Calculated properties

formula  symmetry  system  theory  result
PdAl  Cmcm  -  r2SCAN  volume per atom 14.8 Å3/atom
1T-HfS2  P-3m1  -  r²SCAN+D3(BJ)  directionally averaged hole effective mass (harmonic mean) 0.780 m₀
Au2VTa5  P-4m2  -  r2SCAN  density 16.23 g/cm³; average nearest-neighbor distance 2.646 Å; unit cell dimension a 5.186 Å; c 5.135 Å; mean Au-site bond distance (CN = 12) 2.890 Å
A15 AuV3  Pm-3n  +2% strain along [110], no Poisson relaxation  MS-B86bl  DOS near EF (about ±0.2 eV) 1.625 states/eV per atom